MgO (space group Fm-3m), Sn on Mg's site, charge +1, spin 1/2, about Oh symmetry, nucleus: Mg with 6 O at 2.09 to 2.11 Å, 5.96 Å from the atom with the most spin, mean of 12 alike / PBEsol on HSE06 geometries (remark: this charge is never the stable one) / ²⁵Mg nuclear quadrupole coupling constant 0.18 MHz / atomic spin population (Voronoi partitioning) 0.001 electrons
baddeleyite-type HfO2, hafnium-site magnesium adjacent to copper in an interstitial position, charge 0, spin 1/2, about C1 symmetry, nucleus: Mg with 6 O at 2.01 to 2.33 Å and 1 Cu at 2.46 Å, part of the defect, 2.46 Å from the atom with the most spin / r2SCAN on HSE06 geometries / ²⁵Mg nuclear quadrupole coupling constant 4.92 MHz / atomic spin population (Voronoi partitioning) -0.003 electrons
zinc-blende GaP (space group F-43m, cubic), gallium-site magnesium adjacent to a phosphorus vacancy defect, charge +1, spin 1/2, about C3v symmetry, nucleus: Mg with 3 P at 2.46 Å, part of the defect, 3.95 Å from the atom with the most spin / PBEsol on HSE06 geometries (remark: this charge is never the stable one) / ²⁵Mg nuclear quadrupole coupling constant 17.1 MHz / atomic spin population (Voronoi partitioning) 0.131 electrons
monoclinic Ga2O3, oxygen-site fluorine adjacent to gallium-site magnesium, charge +1, spin 1/2, on the O site with 3 Ga at a mean 1.91 Å and the Ga site with 6 O at a mean 2.00 Å, about C1 symmetry, nucleus: Mg with 5 O at 1.96 to 2.13 Å and 1 F at 2.11 Å, part of the defect, 2.13 Å from the atom with the most spin / DFT-HSE06 / ²⁵Mg nuclear quadrupole coupling constant -10.8 MHz / nuclear quadrupole coupling asymmetry η 0.68 / atomic spin population (Voronoi partitioning) -0.004 electrons / Ns↑ − Ns↓ in the atom's PAW sphere -0.001 electrons / p-orbital spin population in the atom's PAW sphere -0.001 electrons